Computed values

optB88-vdW//rev-vdW-DF2 run on H-precovered Ru(0001) (9.8 H per nm²) with adsorbed RuCl2(CO)3, A = 1.02 nm² (remark: the same calculation in rev-vdW-DF2 missed its lab check on clean surfaces; an adsorbed state may be short-lived; it may split as it lands) finished: weakening of adsorption relative to the clean surface (positive if weaker) = 1.18 eV